Computed values

Ag2Ga2SeSTe2, 2D slab, in the In2Ga2SeSTe2 lattice by DFT (PBE) → nearest-neighbor distance averaged over all atoms 2.411 Å, height difference Δz between the highest and lowest atoms 4.090 Å, average nearest-neighbor distance at the 4-coordinate Ag site 2.681 Å
beta-Mn$_2$V$_2$O$_7$ (C2/m, monoclinic), +3% biaxial strain in the (100) plane, other dimensions held by DFT (r2SCAN) → nearest-neighbor distance averaged over all atoms 1.815 Å, min. Mn–1NN distance 2.119 Å
Hg$_7$S$_5$Se$_2$ (I$\bar{4}$m2, tetragonal), on the lattice of Cd7S5Se2 by DFT (PBEsol) → nearest-neighbor distance averaged over all atoms 2.545 Å, average nearest-neighbor distance at the 4-coordinate Hg site 2.558 Å
Fe3Si (Fm-3m), on the lattice of Fe3Al by DFT (PBEsol) → nearest-neighbor distance averaged over all atoms 2.462 Å, average nearest-neighbor distance at the 8-coordinate Si site 2.462 Å
PdCo$_3$ (Pm$\bar{3}$m, cubic) by DFT (PBEsol) → nearest-neighbor distance averaged over all atoms 2.539 Å, lattice parameter a 3.591 Å, average nearest-neighbor distance at the 12-coordinate Co site 2.539 Å
WReS$_4$ (P$\bar{6}$m2, hexagonal), on the lattice of TiReS4 by rev-vdW-DF2 → nearest-neighbor distance averaged over all atoms 2.417 Å, average nearest-neighbor distance at the 6-coordinate W site 2.438 Å
Au$_2$CuSn$_3$ (P$\bar{3}$m1, trigonal), +1.5% uniaxial strain along [0001], other dimensions held by DFT (PBEsol) → nearest-neighbor distance averaged over all atoms 2.723 Å, min. Au–1NN distance 2.627 Å, d$_{max}$ from Au to its first coordination shell 2.873 Å
TaWSe4, sheet by DFT (PBE) → nearest-neighbor distance averaged over all atoms 2.583 Å, height difference Δz between the highest and lowest atoms 3.776 Å, lattice parameter a 3.303 Å, b-axis lattice constant 6.111 Å, average nearest-neighbor distance at the 8-coordinate Ta site 2.706 Å
TiGeSi (Fdd2, orthorhombic), +3.6% shear strain between [100] and [001] by DFT (LDA) → nearest-neighbor distance averaged over all atoms 2.543 Å, min. Ge–1NN distance 2.542 Å, d$_{max}$ from Ge to its first coordination shell 2.830 Å
AsGa$_2$AlP$_4$ (P$\bar{4}$m2, tetragonal), on the lattice of InGa2AlP4 by DFT (PBEsol) → nearest-neighbor distance averaged over all atoms 2.389 Å, average nearest-neighbor distance at the 4-coordinate As site 2.503 Å
RuCo$_2$Ni$_2$Si$_{10}$ (R$\bar{3}$m, rhombohedral), +2% biaxial strain in the (0001) plane, other dimensions held by DFT (PBEsol) → nearest-neighbor distance averaged over all atoms 2.321 Å, min. Co–1NN distance 2.258 Å, d$_{max}$ from Co to its first coordination shell 2.371 Å
InGa$_3$As$_4$ (P$\bar{4}$m2, tetragonal), on the lattice of InGa3P4 by DFT (PBEsol) → nearest-neighbor distance averaged over all atoms 2.384 Å, average nearest-neighbor distance at the 4-coordinate As site 2.404 Å
Sc$_3$BSn (Pm$\bar{3}$m, cubic), on the lattice of Sc3BPb by DFT (PBE) → nearest-neighbor distance averaged over all atoms 2.536 Å, average nearest-neighbor distance at the 12-coordinate Sn site 3.312 Å
WMo2ReS8 (Pmm2), +1.5% uniaxial strain along [001], other dimensions held by PBE+D3(BJ) → nearest-neighbor distance averaged over all atoms 2.396 Å, min. S–1NN distance 2.375 Å, d$_{max}$ from S to its first coordination shell 2.453 Å
GeSiO$_4$ (P2$_1$, monoclinic), +1.6% biaxial strain in the (001) plane, other dimensions held by DFT (PBEsol) → nearest-neighbor distance averaged over all atoms 1.665 Å, min. Ge–1NN distance 1.741 Å, d$_{max}$ from Ge to its first coordination shell 1.755 Å
PtCoNiAl (P4mm, tetragonal), on the lattice of TiCoNiAl by DFT (PBE) → nearest-neighbor distance averaged over all atoms 2.507 Å, average nearest-neighbor distance at the 14-coordinate Pt site 2.760 Å